DFT results

When rhombohedral In₂GaAlSe₆ [R3] (-1% uniaxial strain along [11-20]) is calculated with DFT (PBE), the a-axis length is 6.758 Å, the unit cell dimension c is 18.39 Å, the mass density is 5.522 g/cc, the mean nearest-neighbor separation is 2.602 Å, the min. In–1NN distance is 2.691 Å and the longest In bond length in the first coordination shell is 2.943 Å.
We ran DFT (PBEsol) on monoclinic YSc₂GaN₄ [Cm] and found that its a-axis length is 10.47 Å, its lattice constant b is 3.180 Å, its unit cell dimension c is 5.674 Å, its mass density is 5.406 g/cc, its mean nearest-neighbor separation is 2.159 Å and its angle between the a and c axes of the conventional cell is 97.95 °.
When monoclinic Hf₂Ti₃NbN₆ [C2/m] (+2% biaxial strain in the (001) plane) is calculated with r2SCAN meta-GGA, the a-axis length is 16.38 Å, the lattice constant b is 3.162 Å, the unit cell dimension c is 5.303 Å, the mass density is 8.695 g/cc, the mean nearest-neighbor separation is 2.157 Å and the min. Hf–1NN distance is 2.141 Å.
When cubic BST50 (BaSrTi₂O₆) [Fm-3m] is calculated with r2SCAN meta-GGA, the a-axis length is 7.915 Å, the mass density is 5.582 g/cc and the mean nearest-neighbor separation is 2.143 Å.
When monoclinic IrCoGeSi [P2₁] (+1% uniaxial strain along [001]) is calculated with r2SCAN meta-GGA, the a-axis length is 4.582 Å, the lattice constant b is 4.699 Å, the unit cell dimension c is 4.805 Å, the mass density is 11.30 g/cc, the mean nearest-neighbor separation is 2.322 Å and the min. Si–1NN distance is 2.293 Å.
We ran DFT (PBE) on MgGaAlO4 [Imma] (+1% biaxial strain in the (001) plane) and found that its a-axis length is 5.890 Å, its lattice constant b is 5.972 Å, its unit cell dimension c is 8.236 Å, its mass density is 4.241 g/cc, its mean nearest-neighbor separation is 1.959 Å and its min. Al–1NN distance is 1.929 Å.
When trigonal ordered Sn₀.₃₇₅Ge₀.₃₇₅Si₀.₂₅ [P3m1] (-1% biaxial strain in the (11-20) plane) is calculated with DFT (PBEsol), the a-axis length is 4.165 Å, the unit cell dimension c is 13.66 Å, the mass density is 5.056 g/cc, the mean nearest-neighbor separation is 2.517 Å, the min. Si–1NN distance is 2.360 Å and the longest Si bond length in the first coordination shell is 2.573 Å.
When orthorhombic Ru₇Pt₃ [Amm2] (+2.4% uniaxial strain along [001]) is calculated with DFT (PBEsol), the a-axis length is 4.295 Å, the lattice constant b is 2.696 Å, the unit cell dimension c is 24.14 Å, the mass density is 15.36 g/cc, the mean nearest-neighbor separation is 2.656 Å and the min. Pt–1NN distance is 2.650 Å.